r²SCAN+rVV10 run on unsupported 6-cation-layer (111) slab cleaved from ferroelectric o-Hf₀.₅Zr₀.₅O₂ (Pca21), polar axis c, Hf and Zr in alternate planes, with 1 × (OH⁻ added on the positive face and H⁺ added on the negative face), doped with 2 N for O and 1 O vacancy per 45 Å² cell, dopants in the outermost cation layer at the polarization's negative face (remark: not checked against measurements; includes a lasting rearrangement of the host) finished: mean number of cations bound to NH = 3, mean bond length of NH = 2.31 Å, mean Bader charge of NH = -1.25 e, mean number of cations bound to N = 3, mean bond length of N = 2.110 Å, mean Bader charge of N = -1.67 e